Calculated properties

compound & symmetry & functional & formation enthalpy [eV atom⁻¹] \\
\hline
C₁₀H₁₀CoF₆O₅ & P1̄, triclinic & r²SCAN+rVV10 & -0.83 \\
V₅Se₂S₂ & C2/m, monoclinic & r2SCAN & -0.97 \\
HfZr₃Sb₂As₂ & P3m1, trigonal & r2SCAN & -1.08 \\
Sr₂CoZrO₆ & Fm3̄m, cubic & r²SCAN+U & -2.78 \\
filled skutterudite EuOs₄Sb₁₂ & - & r²SCAN+rVV10 & -0.21 \\
C₂₆H₂₀O₄ & P1̄, triclinic & r²SCAN+rVV10 & -0.09 \\
C₂H₈NO₆P & P2₁/c, monoclinic & r²SCAN+rVV10 & -1.10 \\
Y₇PdBr₁₂ & R3̄, rhombohedral & r²SCAN+rVV10 & -1.81 \\
Ba₃LuPd₂O₉ & P6₃/mmc, hexagonal & r2SCAN & -2.17 \\
Cd(IO₃)₂ & P2₁2₁2₁, orthorhombic & r²SCAN+rVV10 & -0.65 \\
CuZnAl₄ & I4₁/amd, tetragonal & r2SCAN & -0.10 \\
BaSi₃ & P6₃/mmc, hexagonal & r2SCAN & -0.23 \\
Ca9Al4 & I4/m & r2SCAN & -0.16 \\
Cs₂AgMgF₆ & P4/mmm, tetragonal & r2SCAN & -2.76 \\
Heusler ScPd₂Pb & - & r2SCAN & -0.69 \\
Rb₅I₄Br & I4/mmm, tetragonal & r²SCAN+rVV10 & -1.76 \\
Tb₂Al₃Ge₄ & Cmce, orthorhombic & r2SCAN & -0.48 \\
CaNiRhP₂ & I4/mmm, tetragonal & r2SCAN & -0.96 \\
Hf₂Cu₂Zn & P4/mbm, tetragonal & r2SCAN & -0.18 \\
MoRu₃Ga₂ & P4/mmm, tetragonal & r2SCAN & -0.25 \\
Rb₂LiCrBr₆ & P3̄m1, trigonal & r²SCAN+U+rVV10 & -1.58 \\
Ca₂YMg & P4mm, tetragonal & r2SCAN & 0.00 \\
CoC₄N₂H₄Cl₂ & Cmmm, orthorhombic & r²SCAN+rVV10 & -0.27 \\
Y₅Mg₄Ru₄ & I4/m, tetragonal & r2SCAN & -0.22 \\
CrAsTe & Pca2₁, orthorhombic & r2SCAN & -0.34 \\
La3TaN4 & Pmn21 & r2SCAN & -1.47 \\
Sc₄Rh₃ & R3̄m, rhombohedral & r2SCAN & -0.89 \\
Hg₂In₂Cl₃ & P1̄, triclinic & r²SCAN+rVV10 & -0.75 \\
K4U3TiO12 & I4/mmm & r²SCAN+U & -3.03 \\
HoBr₂Cl & C2/m, monoclinic & r²SCAN+rVV10 & -2.31 \\
BaAg₄Cu₃F₁₂ & Im3̄, cubic & r2SCAN & -1.84 \\
Y2Fe4RhB4 & Fmmm & r2SCAN & -0.41 \\